{"formula": "rhombohedral CsGeBr3", "sg": "R3m", "xc": "optB86b-vdW", "volume [A^3/atom]": 34.5}
{"formula": "UB4", "sg": "P4/mbm", "xc": "revPBE", "local spin moment on U [Bohr magnetons]": 1.08}